Calculated properties

At the PBEsol level, tetragonal InPt4 [I4/m] shows a formation enthalpy of -0.23 eV per atom. At the PBEsol level, hexagonal NiPdSn [P-62m] shows a formation enthalpy of -0.33 eV per atom. According to PBEsol, orthorhombic Cs2NiRh2S4 [Fmmm] has a formation enthalpy of -0.75 eV per atom. At the SCAN+rVV10 level, LiBaAlF6 [P312] (remark: doubtful: it includes the strain energy of another functional's geometry) shows a formation enthalpy of -3.92 eV per atom. According to MS2, monoclinic Br2Cl2Mo [C2/m] (remark: doubtful: it includes the strain energy of another functional's geometry) has a formation enthalpy of -0.76 eV per atom. According to PBEsol, orthorhombic CoGe6Ir3Rh2Sr3 [F222] has a formation enthalpy of -0.67 eV per atom. At the r2SCAN+SOC level, CsLi2Sb [Pmmn] (remark: doubtful: it includes the strain energy of another functional's geometry) shows a formation enthalpy of -0.71 eV per atom. At the PET-OMat-S (machine-learned potential) level, YGeS [P4/nmm] shows a formation enthalpy of -1.36 eV per atom. At the PET-OMAD-S (machine-learned potential) level, a two-dimensional crystal of rhombohedral PtSe2 [R-3m] (layer count 1) (remark: doubtful: it includes the strain energy of another functional's geometry) shows a formation enthalpy of -0.37 eV per atom. At the r2SCAN+SOC level, monoclinic Mo4V [C2/m] shows a formation enthalpy of -0.08 eV per atom. According to r2SCAN, tetragonal Ag2Au3 [P4/m] has a formation enthalpy of -0.07 eV per atom. According to HSE06, tetragonal C5HfY4 [I4/m] (remark: doubtful: it includes the strain energy of another functional's geometry) has a formation enthalpy of -0.16 eV per atom.